Calculated properties

- In2Bi [P63/mmc], neutral Bi vacancy, 36-atom cell, In-rich: r²SCAN+D4 (remark: doubtful: it includes the strain energy of another functional's geometry) E_form 0.61 eV
- Ir1 P1 Sr1 [No. 198], neutral vacancy on the iridium sublattice, 24-atom supercell, elemental reference states: DFT (PBEsol) E_form 1.78 eV